DFT results

Q: What does r²SCAN give for (10-10) cleavage through a layer of interstitial O in GaN in P63mc (WZ phase, O coverage of the plane 1.51 nm⁻² = 1 per 4 primitive surface cells, cell charge q = 0, interlayer distance at the cut 1.84 Å, both surfaces Ga–N terminated)?
A: The decohesion energy for complete rigid separation is 4.407 J m⁻².

Q: What does r²SCAN give for cleavage along the (01-12) plane of Mg in P63/mmc (cleaved between atomic layers spaced 0.63 Å apart)?
A: The rigid-body separation energy E_sep at a crack opening of 1.4 Å is 0.946 J m⁻², the rigid-body separation energy E_sep at a crack opening of 1.9 Å is 1.199 J m⁻², the rigid-body separation energy E_sep at a crack opening of 2.6 Å is 1.400 J m⁻², the rigid-body separation energy E_sep at a crack opening of 3.6 Å is 1.532 J m⁻² and the decohesion energy for complete rigid separation is 1.604 J m⁻².

Q: What does r²SCAN give for (100) cleavage through a layer of interstitial O in Cu in Fm-3m (1 O per 4 primitive in-plane unit cells (planar density 3.92 × 10¹⁴ cm⁻²), electrically neutral cell, fracture plane between layers initially 1.79 Å apart)?
A: The rigid-body separation energy E_sep at a crack opening of 2.2 Å is 2.229 J m⁻² and the decohesion energy for complete rigid separation is 2.454 J m⁻².

Q: What does r²SCAN give for cleavage along the (0001) plane of Re in P63/mmc (cleaved between atomic layers spaced 2.23 Å apart) (remark: in r2SCAN the structure is unstable, or nearly so, even before it's strained)?
A: The rigid-body separation energy E_sep at a crack opening of 0.15 Å is 0.200 J m⁻², the rigid-body separation energy E_sep at a crack opening of 0.3 Å is 0.680 J m⁻², the rigid-body separation energy E_sep at a crack opening of 0.45 Å is 1.299 J m⁻², the rigid-body separation energy E_sep at a crack opening of 0.54 Å is 1.695 J m⁻², the rigid-body separation energy E_sep at a crack opening of 0.6 Å is 1.960 J m⁻² and the rigid-body separation energy E_sep at a crack opening of 0.8 Å is 2.805 J m⁻².

Task: estimate the r²SCAN result for cleavage along the (101) plane of PtSi in Pnma (structure type: MnP, cell edges: b < a < c, plane spacing at cut: 0.78 Å, termination: Si (both sides)) (remark: in r2SCAN the structure is unstable, or nearly so, even before it's strained).
Answer: rigid-body separation energy E_sep at a crack opening of 1.05 Å 2.279 J m⁻², rigid-body separation energy E_sep at a crack opening of 1.4 Å 2.713 J m⁻², rigid-body separation energy E_sep at a crack opening of 1.9 Å 2.981 J m⁻², rigid-body separation energy E_sep at a crack opening of 2.6 Å 3.135 J m⁻², rigid-body separation energy E_sep at a crack opening of 3.6 Å 3.219 J m⁻² and decohesion energy for complete rigid separation 3.256 J m⁻²

Task: estimate the r²SCAN result for cleavage along the (110) plane of RuO2 in P42/mnm (structure type: rutile, bulk interlayer distance at the cut: 0.70 Å, termination: O on each side) (remark: alternating moments, which are left out, would lower it).
Answer: rigid-body separation energy E_sep at a crack opening of 0.15 Å 0.203 J m⁻², rigid-body separation energy E_sep at a crack opening of 0.3 Å 0.623 J m⁻², rigid-body separation energy E_sep at a crack opening of 0.36 Å 0.811 J m⁻², rigid-body separation energy E_sep at a crack opening of 0.45 Å 1.090 J m⁻², rigid-body separation energy E_sep at a crack opening of 0.6 Å 1.525 J m⁻² and rigid-body separation energy E_sep at a crack opening of 0.8 Å 2.009 J m⁻²

Q: What does r²SCAN give for cleavage along the (01-12) plane of SiO2 in P3121 (α-quartz structure, cleaved between atomic planes 0.23 Å apart, O-terminated on one side and Si-terminated on the other) (remark: the indices depend on the axes' setting, which may be turned 180° about c from the usual one)?
A: The rigid-body separation energy E_sep at a crack opening of 1.4 Å is 5.797 J m⁻², the rigid-body separation energy E_sep at a crack opening of 1.9 Å is 6.799 J m⁻², the rigid-body separation energy E_sep at a crack opening of 2.6 Å is 6.832 J m⁻² and the rigid-body separation energy E_sep at a crack opening of 3.6 Å is 6.912 J m⁻².

Task: estimate the r²SCAN result for cleavage along a (100) plane doped with Ir at Ti sites in TiN in Fm-3m (Ir at 2.79 atoms per nm² = 1 per 4 primitive cells of the plane, no net charge, fracture between atomic planes spaced 2.12 Å, Ti+N-terminated on both sides).
Answer: rigid-body separation energy E_sep at a crack opening of 2.2 Å 2.797 J m⁻² and decohesion energy for complete rigid separation 3.045 J m⁻²

Task: estimate the r²SCAN result for cleavage along a (001) plane doped with Sb at Si sites in MoSi2 in I4/mmm (C11b-type structure, Sb coverage 2.44 nm⁻² (1 per 4 in-plane primitive cells), neutral supercell, cut across a 1.33 Å interplanar gap, both faces Si-terminated).
Answer: rigid-body separation energy E_sep at a crack opening of 2.2 Å 3.905 J m⁻² and decohesion energy for complete rigid separation 4.216 J m⁻²

Task: estimate the r²SCAN result for cleavage along the (0001) plane of SiC in P63mc (wurtzite, asymmetric cut between planes 1.90 Å apart, Si outermost on one half, C on the other) (remark: may depend on the slab's thickness).
Answer: decohesion energy for complete rigid separation 7.577 J m⁻²

Q: What does r²SCAN give for cleavage along the (111) plane of BN in F-43m (interlayer spacing 1.56 Å at the cut, B termination on one face and N on the other) (remark: may depend on the slab's thickness)?
A: The decohesion energy for complete rigid separation is 13.168 J m⁻².

Task: estimate the r²SCAN result for cleavage along the (01-12) plane of TaN in P-6m2 (WC prototype, cleavage through the 0.42 Å interlayer gap, complementary N and Ta terminations) (remark: r2SCAN probably overstates the clean faces' magnetism).
Answer: rigid-body separation energy E_sep at a crack opening of 1.05 Å 5.936 J m⁻², rigid-body separation energy E_sep at a crack opening of 1.4 Å 7.179 J m⁻², rigid-body separation energy E_sep at a crack opening of 1.9 Å 7.980 J m⁻², rigid-body separation energy E_sep at a crack opening of 2.6 Å 8.474 J m⁻², rigid-body separation energy E_sep at a crack opening of 3.6 Å 8.708 J m⁻² and decohesion energy for complete rigid separation 8.807 J m⁻²

Q: What does r²SCAN give for cleavage along the (001) plane of Bi2O2Se in I4/mmm (anti-ThCr2Si2-type structure, cut between atomic planes 1.81 Å apart, with Se outermost on one side and Bi on the other)?
A: The rigid-body separation energy E_sep at a crack opening of 1.05 Å is 1.152 J m⁻², the rigid-body separation energy E_sep at a crack opening of 1.4 Å is 1.658 J m⁻², the rigid-body separation energy E_sep at a crack opening of 1.9 Å is 2.244 J m⁻², the rigid-body separation energy E_sep at a crack opening of 2.6 Å is 2.643 J m⁻² and the rigid-body separation energy E_sep at a crack opening of 3.6 Å is 2.866 J m⁻².

Task: estimate the r²SCAN result for cleavage along a (111) plane doped with Sb at Si sites in CoSi2 in Fm-3m (C1 fluorite type, Sb density 2.05 nm⁻² (1/4 planar primitive cells), cell kept neutral, split between atomic planes 1.53 Å apart, Si as the outermost layer on each side).
Answer: rigid-body separation energy E_sep at a crack opening of 0.25 Å 0.361 J m⁻², rigid-body separation energy E_sep at a crack opening of 0.45 Å 0.867 J m⁻², rigid-body separation energy E_sep at a crack opening of 0.65 Å 1.370 J m⁻², rigid-body separation energy E_sep at a crack opening of 0.9 Å 1.902 J m⁻², rigid-body separation energy E_sep at a crack opening of 1.4 Å 2.528 J m⁻² and rigid-body separation energy E_sep at a crack opening of 2.2 Å 2.777 J m⁻²